DFT results

1. hexagonal ScAl₂N₃ (P6₃mc), neutral point defect Scᵢ, supercell of 48 atoms: r2SCAN+rVV10 net spin moment of the cell 1 μB, largest spin moment on one atom 0.332 μB
2. rhombohedral Ca₃La₃Pb₂ (R-3m): DFT (r2SCAN) density of states within about 0.4 eV of the Fermi level 0.762 states/eV per atom, shear modulus (Hill average) 23.74 GPa, Young's modulus (Hill average) 57.86 GPa, elastic constant C11 73.12 GPa, elastic constant C12 23.25 GPa, elastic constant C13 12.73 GPa